Computed values

LAK on r²SCAN geometries run on amorphous InGaZnO₄ with a low mass density of 5.53 g cm⁻³, O atom (bonded to 3 In and 1 Zn at 1.95 to 2.46 Å), non-defective cell, melt-quench realization 1 (remark: such values missed their lab check; a learned potential made the glass) finished: C_Q (e²qQ/h) of ¹⁷O = 2.25 MHz
HSE06 on r²SCAN geometries run on amorphous InGaZnO_x (In/Ga/Zn molar ratio 2/1/1), O atom (bonded to 3 In and 1 Zn at 2.07 to 2.35 Å), non-defective cell, melt-quench realization 5 (remark: such values missed their lab check; a learned potential made the glass) finished: C_Q (e²qQ/h) of ¹⁷O = -3.05 MHz
HSE06 on r²SCAN geometries run on a-In-Zn-O (cation ratio In:Zn = 1:2), O atom (of a hydroxyl; neighbours Zn at 2.02 Å (which has 4 O), In at 2.16 Å (5 O), In at 2.34 Å (6 O); H at 1.010 Å; 1.01 Å from the defect) at interstitial H (charge +1; as a hydroxyl; nearest metals Zn at 2.4 Å, Zn at 2.6 Å, Zn at 2.6 Å, In at 2.7 Å and In at 2.8 Å) (remark: such values missed their lab check; a learned potential made the glass; the sign means little, as η is near 1) finished: C_Q (e²qQ/h) of ¹⁷O = 4.27 MHz, quadrupolar asymmetry parameter ηQ = 0.94
LAK on r²SCAN geometries run on amorphous InGaZnO_x (In/Ga/Zn molar ratio 1/3/2), O atom (bonded to 2 Ga and 1 Zn at 1.84 to 2.05 Å), non-defective cell, melt-quench realization 4 (remark: such values missed their lab check; a learned potential made the glass) finished: C_Q (e²qQ/h) of ¹⁷O = 5.96 MHz
DFT-r2SCAN run on amorphous In-Ga-Zn oxide (In:Ga:Zn = 10:1:1), O atom (bonded to 4 In at 2.15 to 2.20 Å), defect-free, quenched sample 4 (remark: such values missed their lab check; a learned potential made the glass) finished: C_Q (e²qQ/h) of ¹⁷O = 1.48 MHz, quadrupolar asymmetry parameter ηQ = 0.42
LAK on r²SCAN geometries run on amorphous InGaZnO_x (In/Ga/Zn molar ratio 5/1/6), O atom (bonded to 4 In; 3.45 Å from the defect) at interstitial H (charge +1; as a hydroxyl; nearest metals Zn at 2.6 Å, Ga at 2.7 Å, Zn at 2.8 Å, Zn at 2.8 Å and In at 2.9 Å) (remark: such values missed their lab check; a learned potential made the glass) finished: C_Q (e²qQ/h) of ¹⁷O = -1.38 MHz
HSE06 on r²SCAN geometries run on amorphous In2O3, O atom (bonded to 3 In; 3.27 Å from the defect) at an O vacancy (charge 0; the missing O was bonded to 3 In; nearest metals In at 1.5 Å, In at 1.8 Å, In at 3.0 Å, In at 3.6 Å and In at 3.7 Å) (remark: such values missed their lab check; a learned potential made the glass) finished: C_Q (e²qQ/h) of ¹⁷O = 5.22 MHz
HSE06 on r²SCAN geometries run on amorphous InGaZnO_x (In/Ga/Zn molar ratio 1/1/4), O atom (bonded to 1 In and 3 Zn; 3.61 Å from the defect) at interstitial H (charge -1; as a hydroxyl; nearest metals Zn at 2.2 Å, Zn at 2.7 Å, In at 2.7 Å, Zn at 2.7 Å and Zn at 2.8 Å) (remark: such values missed their lab check; a learned potential made the glass; it may ionize in a larger cell; metals trap two of the electrons, and in HSE06 such forms are almost never as stable as charge +1) finished: C_Q (e²qQ/h) of ¹⁷O = 3.36 MHz
HSE06 on r²SCAN geometries run on amorphous InGaZnO_x (In/Ga/Zn molar ratio 2/1/2), O atom (bonded to 3 In and 1 Zn at 2.00 to 2.61 Å), non-defective cell, melt-quench realization 3 (remark: such values missed their lab check; a learned potential made the glass) finished: C_Q (e²qQ/h) of ¹⁷O = 3.44 MHz
r²SCAN with semicore states run on amorphous InGaZnO_x (In/Ga/Zn molar ratio 4/2/3), O atom (bonded to 1 In and 2 Ga at 1.96 to 2.22 Å), non-defective cell, melt-quench realization 1 (remark: such values missed their lab check; a learned potential made the glass; the sign means little, as η is near 1) finished: C_Q (e²qQ/h) of ¹⁷O = 3.40 MHz
HSE06 on r²SCAN geometries run on amorphous InGaZnO_x (In/Ga/Zn molar ratio 5/1/3), O atom (bonded to 1 In and 2 Zn; to 1 In and 3 Zn without the defect; 3.13 Å from the defect) at interstitial H (charge -1; as H on metal; nearest metals Zn at 1.7 Å, In at 2.0 Å, In at 3.0 Å, Zn at 3.1 Å and In at 3.5 Å) (remark: such values missed their lab check; a learned potential made the glass; usually not the lowest form at this charge) finished: C_Q (e²qQ/h) of ¹⁷O = 2.90 MHz
LAK on r²SCAN geometries run on amorphous InGaZnO_x (In/Ga/Zn molar ratio 3/1/2), O atom (bonded to 2 In and 1 Ga; 2.91 Å from the defect) at an O vacancy holding one H (charge -1; as H on metal; the missing O was bonded to 4 In; nearest metals In at 1.9 Å, In at 2.0 Å, In at 2.3 Å, In at 2.3 Å and Ga at 3.5 Å) (remark: such values missed their lab check; a learned potential made the glass; metals trap two of the electrons, and in HSE06 such forms are almost never as stable as charge +1) finished: C_Q (e²qQ/h) of ¹⁷O = 4.94 MHz
LAK on r²SCAN geometries run on a-Ga-Zn-O (cation ratio Ga:Zn = 5:1), O atom (bonded to 3 Ga; 2.83 Å from the defect) at interstitial H (charge -1; as a hydroxyl; nearest metals Zn at 2.4 Å, Ga at 2.4 Å, Ga at 2.9 Å, Ga at 3.1 Å and Ga at 3.6 Å) (remark: such values missed their lab check; a learned potential made the glass; metals trap two of the electrons, and in HSE06 such forms are almost never as stable as charge +1; includes a lasting rearrangement of the glass) finished: C_Q (e²qQ/h) of ¹⁷O = 5.51 MHz
HSE06 on r²SCAN geometries run on a-In-Zn-O (cation ratio In:Zn = 1:1), O atom (bonded to 3 In and 1 Zn; 2.48 Å from the defect) at an O vacancy holding two H (charge 0; as two H on metals; the missing O was bonded to 4 In; nearest metals In at 2.1 Å, In at 2.1 Å, In at 2.3 Å, In at 2.5 Å and In at 3.5 Å) (remark: such values missed their lab check; a learned potential made the glass; includes a lasting rearrangement of the glass) finished: C_Q (e²qQ/h) of ¹⁷O = 1.63 MHz
HSE06 on r²SCAN geometries run on amorphous InGaZnO_x (In/Ga/Zn molar ratio 2/2/1), O atom (of a hydroxyl; neighbours Zn at 1.99 Å (which has 4 O), In at 2.16 Å (6 O), In at 2.51 Å (6 O); H at 0.971 Å; 0.97 Å from the defect) at interstitial H (charge +1; as a hydroxyl; nearest metals Zn at 2.3 Å, In at 2.5 Å, Zn at 2.6 Å, In at 2.6 Å and In at 2.8 Å) (remark: such values missed their lab check; a learned potential made the glass) finished: C_Q (e²qQ/h) of ¹⁷O = -5.95 MHz, quadrupolar asymmetry parameter ηQ = 0.49
LAK on r²SCAN geometries run on a-In-Ga-O (cation ratio In:Ga = 2:1), O atom (bonded to 3 In and 1 Ga; 3.32 Å from the defect) at an O vacancy holding one H (charge -1; as H on metal; the missing O was bonded to 2 In and 1 Ga; nearest metals In at 1.4 Å, In at 1.9 Å, Ga at 2.2 Å, In at 3.4 Å and In at 3.4 Å) (remark: such values missed their lab check; a learned potential made the glass; metals trap two of the electrons, and in HSE06 such forms are almost never as stable as charge +1) finished: C_Q (e²qQ/h) of ¹⁷O = -2.81 MHz
r²SCAN with semicore states run on a-In-Ga-O (cation ratio In:Ga = 3:1), O atom (bonded to 3 In at 2.05 to 2.10 Å), non-defective cell, melt-quench realization 2 (remark: such values missed their lab check; a learned potential made the glass) finished: C_Q (e²qQ/h) of ¹⁷O = 5.40 MHz
DFT-r2SCAN run on amorphous InGaZnO_x (In/Ga/Zn molar ratio 1/1/2), O atom (bonded to 2 In and 1 Ga; 3.93 Å from the defect) at an O vacancy (charge 0; the missing O was bonded to 1 In, 1 Ga and 1 Zn; nearest metals Ga at 1.4 Å, In at 1.8 Å, Zn at 2.4 Å, Zn at 3.2 Å and Zn at 3.3 Å) (remark: such values missed their lab check; a learned potential made the glass) finished: C_Q (e²qQ/h) of ¹⁷O = 5.57 MHz, quadrupolar asymmetry parameter ηQ = 0.67
DFT-r2SCAN run on amorphous InGaZnO_x (In/Ga/Zn molar ratio 3/1/1), O atom (bonded to 1 In, 1 Ga and 2 Zn; 3.08 Å from the defect) at an O vacancy (charge +2; the missing O was bonded to 3 In and 1 Ga; nearest metals Ga at 2.1 Å, In at 2.5 Å, In at 2.5 Å, In at 2.7 Å and In at 3.3 Å) (remark: such values missed their lab check; a learned potential made the glass; the sign means little, as η is near 1) finished: C_Q (e²qQ/h) of ¹⁷O = -2.05 MHz, quadrupolar asymmetry parameter ηQ = 0.95
r²SCAN with semicore states run on a-In-Zn-O (cation ratio In:Zn = 2:1), O atom (bonded to 3 In at 2.09 to 2.14 Å), non-defective cell, melt-quench realization 2 (remark: such values missed their lab check; a learned potential made the glass) finished: C_Q (e²qQ/h) of ¹⁷O = 5.58 MHz